DFT results

[r2SCAN with the coupling to phonons] LiC5 (lithium carbide) [#12], spin-orbit: if heavy: Sommerfeld coefficient γ in r2SCAN, with any correction for spin-orbit coupling = 3.19 mJ/(mol K²)
[r2SCAN's bands fitted to HSE06's (with spin-orbit coupling)] AuAlTe2 (gold aluminum telluride) [#72], temperature: 900, bands: hse06, carriers: electrons, doping: 19: band gap of the bands used, in HSE06 with spin-orbit coupling = 1.36 eV